Computed values

formula & space group & system & method & remark & result \\
\hline
CaLi$_{2}$ & - & film with its surfaces parallel to the (10$\bar{1}$0) planes, thickness ~11 Å, Ba replacing the outermost Ca atoms & DFT (PBE) & - & electronic DOS in a window of about ±0.2 eV centered on the Fermi energy 0.742 states/eV per atom \\
EuGe2-type calcium disilicide & P$\bar{3}$m1 & Bi atom occupying a Si lattice site, substitution level 1/18 & revPBE+D3(BJ) & - & electronic DOS in a window of about ±0.4 eV centered on the Fermi energy 0.217 states/eV per atom \\
PbCl2-type barium chloride(010) surface & - & film 4.7 angstroms in thickness & PBEsol+D3 & - & valence band maximum below the vacuum level 8.0 eV \\
HfTiN$_{2}$BrCl & Pm & - & HSE06 hybrid DFT & doubtful: it includes the strain energy of another functional's geometry & ΔH$_{mix}$ relative to HfTiN$_{2}$Cl$_{2}$ (P21/m) and HfTiN$_{2}$Br$_{2}$ (P21/m) 2.085 meV per atom \\